First-principles data

## C interstitial near the SiO2/4H-SiC(11-20) interface, in a-SiO2, 0.7 Å from interface 2, nearest neighbours 1 C + 1 O (q = +2) and 1 O + 2 Si (q = -2)
HSE06 results
remark: one site in one model; shallow levels aren't counted; includes a wider rearrangement of the stack
stable charge with the Fermi level at the VBM of 4H-SiC: 2 e
stable charge with the Fermi level at the CBM of 4H-SiC: -1 e